Computed values

chalcopyrite AgAlTe2, temperature: 300, grain: 20, mass of: Ag, mass: 6.9 by Boltzmann equation in PBEsol, with Ag's mass set to 6.9 -> share of the lattice thermal conductivity that is tunnelling between modes at 300 K by the Boltzmann equation in PBEsol, with one element's mass changed 1.76 %, share of the heat-carrying phonons' scattering that is by four-phonon collisions at 300 K by the Boltzmann equation in PBEsol, with one element's mass changed 24.9 %, free path beyond which half of the heat is carried at 300 K by the Boltzmann equation in PBEsol, with one element's mass changed 82.3 nm, lattice thermal conductivity along a at 300 K by the Boltzmann equation in PBEsol, with one element's mass changed 5.27 W/(m K), lattice thermal conductivity along b at 300 K by the Boltzmann equation in PBEsol, with one element's mass changed 5.27 W/(m K), lattice thermal conductivity along c at 300 K by the Boltzmann equation in PBEsol, with one element's mass changed 4.48 W/(m K)